| compound | symmetry | system | theory | remark | maximum zone-center phonon frequency (no LO-TO splitting) [cm⁻¹] | measured |
|---|---|---|---|---|---|---|
| PbTaO3 | Pm-3m | at 20 GPa | CHGNet 0.3.0 (machine-learned potential) | without LO-TO splitting | 518 | - |
| cubic NbCoPb | F-43m, cubic | +4.5% biaxial strain in the (110) plane, other dimensions held | PBE | without LO-TO splitting | 185 | - |
| rhombohedral WTiCAl | R3m, rhombohedral | - | PW91 | without LO-TO splitting | 690 | - |
| NaCl-type magnesium selenide | - | - | PBEsol | without LO-TO splitting | 191 | - |
| trigonal ordered Ga0.5Al0.5P | P3m1, trigonal | on the lattice of GaAlAs2 | PBEsol | without LO-TO splitting | 376 | - |
| CdI2-type platinum diselenide | - | - | rev-vdW-DF2 | without LO-TO splitting | 221 | - |
| AlW | Cmmm | on the lattice of TiW | r2SCAN | without LO-TO splitting | 328 | - |
| hexagonal BiVC2 | P6_3mc, hexagonal | +1.2% biaxial strain in the (0001) plane | PBE+D3(BJ) | without LO-TO splitting | 709 | - |
| rhombohedral ordered Ba0.5Sr0.5O | R-3m, rhombohedral | - | r2SCAN | without LO-TO splitting | 411 | - |
| cubic B4AsN3 | P-43m, cubic | - | GFN1-xTB (tight binding) | without LO-TO splitting | 1086 | - |
| CuBiCl4 | Cmmm | - | SevenNet-l3i5 (machine-learned potential) | without LO-TO splitting | 256 | - |
| ZrN | P63/mmc | -3% biaxial strain in the (0001) plane | PBEsol | without LO-TO splitting | 647 | - |
| orthorhombic Co4Pd | Cmcm, orthorhombic | - | MEAM (force field) | without LO-TO splitting | 326 | - |
| B2 ZrRu | - | at 5 GPa | revPBE | without LO-TO splitting | 191 | - |
| CaF2-type cobalt disilicide | - | - | GFN1-xTB (tight binding) | without LO-TO splitting | 337 | - |
| NbC | P-6m2 | on the lattice of NbN | PBE | without LO-TO splitting | 557 | unstrained NbC (Fm-3m): zone-centre TO phonon 17 THz (zone-centre optical mode, TO and LO not distinguished) |